Simulation summary

formula; case; theory; remark; result
silanol-terminated SiO2 (α-cristobalite, (101) face) with 4.9 single ≡Si–OH sites per nm²; Sn atom (bonded to 4 O, and to 2 O of the surface) of intact adsorbed Sn(OMe)4, coverage 0.61 per nm²; r2SCAN ΔSCF on r2SCAN+rVV10 geometries; not checked against measurements; "core-level Sn 3d5/2 binding-energy shift (relative to Sn bonded to 4 O in gaseous Sn(OMe)4) -0.20 eV; initial-state part of the Sn 3d5/2 shift (relative to Sn bonded to 4 O in gaseous Sn(OMe)4) 0.51 eV; final-state (screening) part of the Sn 3d5/2 shift (relative to Sn bonded to 4 O in gaseous Sn(OMe)4) -0.71 eV"
chlorine-passivated Si(100)-2×1 surface with a single Cl on every dimer atom; "Sn atom (in C4H12N2Sn; bonded to 2 N, and to 2 Cl of the surface) of reacted Sn(NMe2)4 (split into C4H12Cl2N2Sn (with Cl2 from the slab, with no bond to the surface) and 2 × C2H6N (on Si)), coverage 0.85 per nm²"; r2SCAN ΔSCF on r2SCAN+rVV10 geometries; "not checked against measurements; other products may be lower; less sure, as electrons probably drifted into a level that the hole pulls down"; "core-level Sn 3d5/2 binding-energy shift (relative to Sn bonded to 4 N in gaseous Sn(NMe2)4) 0.72 eV; final-state (screening) part of the Sn 3d5/2 shift (relative to Sn bonded to 4 N in gaseous Sn(NMe2)4) -1.38 eV"